{"compound": "Ta4BP", "space_group": "I422", "method": "DFT-r2SCAN", "average DOS within approximately ±0.4 eV of the Fermi level [states/eV per atom]": 0.438, "mixing energy relative to Ta2B and Ta2P in the I4/mcm structure [meV atom⁻¹]": -25.95}
{"compound": "PtCoO2", "space_group": "No. 166", "system": "Na dopant on a Co site, substitution level 1/7", "method": "DFT-PBEsol", "remark": "doubtful", "average DOS within approximately ±0.4 eV of the Fermi level [states/eV per atom]": 0.491}
{"compound": "La4IrSe2S", "space_group": "No. 10", "method": "TM", "average DOS within approximately ±0.4 eV of the Fermi level [states/eV per atom]": 0.666}
{"compound": "PdZrF6", "space_group": "No. 148", "system": "neutral native Pd interstitial, 32 atoms/cell", "method": "DFT-HSE06", "average DOS within approximately ±0.4 eV of the Fermi level [states/eV per atom]": 0.255}
{"compound": "VB", "space_group": "I41/amd", "method": "DFT-PBEsol", "average DOS within approximately ±0.4 eV of the Fermi level [states/eV per atom]": 0.353}
{"compound": "V2Ir3Zn", "space_group": "No. 123", "system": "neutral Zn on the vanadium site, 24 atoms/cell", "method": "r²SCAN+SOC", "average DOS within approximately ±0.4 eV of the Fermi level [states/eV per atom]": 0.704}
{"compound": "CoNi2Sb", "space_group": "P4/mmm", "system": "neutral Sb vacancy, 32-atom cell", "method": "r²SCAN+rVV10", "average DOS within approximately ±0.4 eV of the Fermi level [states/eV per atom]": 0.678, "spin polarisation of the electronic states near the Fermi level [%]": -26.19, "M_tot per cell [μ_B]": 16.66, "maximum spin magnetic moment on a single atom [μ_B]": 1.746}
{"compound": "Co2Cu2Ni", "space_group": "C2/m", "method": "rev-vdW-DF2", "average DOS within approximately ±0.4 eV of the Fermi level [states/eV per atom]": 1.022, "spin polarisation of the electronic states near the Fermi level [%]": -64.05, "maximum spin magnetic moment on a single atom [μ_B]": 1.617}
{"compound": "Ti3Ir", "space_group": "Immm", "system": "neutral Ti-on-Ir antisite, 36-atom cell", "method": "DFT-r2SCAN", "average DOS within approximately ±0.4 eV of the Fermi level [states/eV per atom]": 1.051}
{"compound": "RuPtAl2", "space_group": "No. 123", "system": "neutral Al on the Ru site, 32 atoms/cell", "method": "optB88-vdW", "average DOS within approximately ±0.4 eV of the Fermi level [states/eV per atom]": 0.256}
{"compound": "Sc12GaAl3", "space_group": "P4/mmm", "system": "neutral Sc vacancy (site 4 of 5), 32-atom cell", "method": "DFT-HSE06", "average DOS within approximately ±0.4 eV of the Fermi level [states/eV per atom]": 1.011}
{"compound": "Ga4N2AsSb", "space_group": "No. 115", "system": "Te dopant on a Sb site, substitution level 1/4", "method": "mBEEF", "remark": "doubtful", "average DOS within approximately ±0.4 eV of the Fermi level [states/eV per atom]": 0.163}
{"compound": "Ag2CuSnSe4", "space_group": "No. 82", "system": "Co dopant on a Cu site, substitution level 1/4", "method": "DFT-r2SCAN", "average DOS within approximately ±0.4 eV of the Fermi level [states/eV per atom]": 0.473, "spin polarisation of the electronic states near the Fermi level [%]": 2.62, "M_tot per cell [μ_B]": 2.907, "maximum spin magnetic moment on a single atom [μ_B]": 2.339}
{"compound": "TaNbC2", "space_group": "No. 129", "method": "GAM", "average DOS within approximately ±0.4 eV of the Fermi level [states/eV per atom]": 0.334}
{"compound": "Ti2RuNi2Al5", "space_group": "No. 123", "system": "Cd dopant on an Al site (13-fold site), substitution level 1/20", "method": "DFT-HSE06", "average DOS within approximately ±0.4 eV of the Fermi level [states/eV per atom]": 0.418}
{"compound": "Y8C3NS4", "space_group": "R-3m", "system": "neutral S vacancy (site 2 of 2), 32-atom cell", "method": "HSE03", "average DOS within approximately ±0.4 eV of the Fermi level [states/eV per atom]": 0.187}
{"compound": "Ti2V5W5", "space_group": "P3m1", "method": "DFT (LDA)", "average DOS within approximately ±0.4 eV of the Fermi level [states/eV per atom]": 1.222}
{"compound": "Mo6SnSe8", "space_group": "R-3", "method": "GFN1-xTB (tight binding)", "average DOS within approximately ±0.4 eV of the Fermi level [states/eV per atom]": 0.918}
{"compound": "Mg2RhIn3", "space_group": "No. 51", "system": "neutral Mg on the Rh site, 24 atoms/cell", "method": "r²SCAN+D3(BJ)-ATM", "average DOS within approximately ±0.4 eV of the Fermi level [states/eV per atom]": 0.278}
{"compound": "Zr4TiN5", "space_group": "No. 166", "method": "MVS", "average DOS within approximately ±0.4 eV of the Fermi level [states/eV per atom]": 0.344}
{"compound": "Au3Cu2", "space_group": "No. 69", "method": "rVV10", "average DOS within approximately ±0.4 eV of the Fermi level [states/eV per atom]": 0.292}
{"compound": "Y3Sn2Ge2", "space_group": "Cmcm", "method": "SG4", "average DOS within approximately ±0.4 eV of the Fermi level [states/eV per atom]": 0.386, "mixing energy relative to Y3Ge4 and Y3Sn4 in the Cmcm structure [meV atom⁻¹]": -3.286}
{"compound": "InNiGe", "space_group": "No. 216", "system": "neutral Ge on the In site, 24 atoms/cell", "method": "r²SCAN+rVV10", "average DOS within approximately ±0.4 eV of the Fermi level [states/eV per atom]": 0.360}
{"compound": "BaV2P2", "space_group": "I4/mmm", "method": "rev-vdW-DF2", "average DOS within approximately ±0.4 eV of the Fermi level [states/eV per atom]": 0.699}